1. hydroxylated α-quartz SiO2(0001) surface with a geminal silanol density of 9.7 OH/nm², etch step (*O)Si(OH)3 + HCOOH(g) → *OH + Si(OCHO)(OH)3(g) (HCOOH breaking the last Si-O back bond; once the site has reacted with 1 H2O), 1.44 nm² cell: ωB97M-V//r2SCAN+rVV10 with a CCSD(T) cluster correction (remark: r2SCAN+rVV10 missed its lab check on barriers) E(TS) − E(adsorbed state) 2.14 eV, apparent activation barrier relative to the separated reactants 1.45 eV, reverse activation barrier relative to the adsorbed products 1.61 eV
2. Si(100)-(2×1), with one H on each dimer atom, etch step H2O2(g) → H2O (near the surface, with no covalent bond to it) + O (on its neighbour Ge and a further Si), with the surface's Ge-Si parted (the first reaction of H2O2 near the Si-Ge back bond of (*Ge)(*Si)(*SiH)SiH; Ge in place of one of the site's Si neighbours), 1.18 nm² cell: RPBE//r2SCAN+rVV10 (remark: r2SCAN+rVV10 missed its lab check on barriers; another bond may react more easily) E(TS) − E(adsorbed state) 0.85 eV, apparent activation barrier relative to the separated reactants 0.99 eV, reverse reaction barrier 4.21 eV, effective barrier, defined as the largest rise from any state to a later state 0.99 eV